Simulation summary

| Crystal | Space group | Method | Width of hyperbolic range [eV] | Mean interband ε2 from 800 to 2500 nm |
|---|---|---|---|---|
| BiNTi<sub>2</sub> | P6<sub>3</sub>/mmc | r²SCAN | 0.00 | 39 |
| La3Ir7Zn2 | R-3m | r²SCAN | 0.00 | 59 |
| BaLaPdS<sub>3</sub> | Cmcm | r2SCAN+rVV10 | 0.35 | 3.8 |
| GeInPd<sub>2</sub> | P2<sub>1</sub>/m | r²SCAN | 0.00 | 31 |